Calculated properties

Compound & Symmetry & System & Method & Remark & Solute–vacancy binding enthalpy at 0 K (positive when the pair is bound) [eV] \\
\hline
Ni$_2$Al$_3$ & P$\bar{3}$m1 & iron diffusing by the vacancy mechanism, substituting for Ni, as a complex with a vacant Ni site & r2SCAN & not checked against measurements & 0.13 \\
NbB2 & P6/mmm & Zn migration by the vacancy mechanism, on Nb's site, paired with a vacancy of Nb & RPBE on r2SCAN geometries & not checked against measurements & 0.05 \\
tantalum hemicarbide (Ta$_2$C) & P$\bar{3}$m1 & lanthanum diffusing by the vacancy mechanism, substituting for Ta, as a complex with a vacant Ta site & RPBE on r2SCAN geometries & not checked against measurements & 2.68 \\
IrSi & Pnma & K migration by the vacancy mechanism, on Si's site, paired with a vacancy of Si, axes b < a < c & optB86b-vdW on r2SCAN geometries & not checked against measurements; may not be converged with the cell's size; the host rearranges differently round the pair and the lone vacancy; in the lowest pair an atom of Ir has filled the Si vacancy and left its own site empty & 2.32 \\
iridium oxide (IrO$_2$) & P4$_2$/mnm & gold diffusing by the vacancy mechanism, substituting for Ir, as a complex with a vacant Ir site & PBEsol on r2SCAN geometries & not checked against measurements; a structure wasn't relaxed in its final electronic state & 0.10 \\
Ni2Si & Pnma & Cu migration by the vacancy mechanism, on Ni's site, paired with a vacancy of Ni, axes b < a < c & optB86b-vdW on r2SCAN geometries & not checked against measurements & 0.08 \\
TiSi2 & Cmcm & Ir migration by the vacancy mechanism, on Si's site, paired with a vacancy of Si, axes a < c < b & PBEsol on r2SCAN geometries & not checked against measurements & -0.13 \\
ScAl & Pm-3m & Fe migration by the vacancy mechanism, on Al's site, paired with a vacancy of Al & r2SCAN & not checked against measurements & 0.00 \\
niobium trialuminide (NbAl$_3$) & I4/mmm & rhodium diffusing by the vacancy mechanism, substituting for Al, as a complex with a vacant Al site & RPBE on r2SCAN geometries & not checked against measurements & -0.24 \\
tantalum nitride (TaN) & P$\bar{6}$2m & bismuth diffusing by the vacancy mechanism, substituting for Ta, as a complex with a vacant Ta site & r2SCAN & not checked against measurements; may not be converged with the cell's size & 0.08 \\
TiSi & Pnma & Ge migration by the vacancy mechanism, on Si's site, paired with a vacancy of Si, axes b < c < a & RPBE on r2SCAN geometries & not checked against measurements & 0.24 \\
dimolybdenum carbide (Mo$_2$C) & Pbcn & chromium diffusing by the vacancy mechanism, on the Mo site, paired with a V_Mo, axes a < c < b & optB86b-vdW on r2SCAN geometries & not checked against measurements & 0.13 \\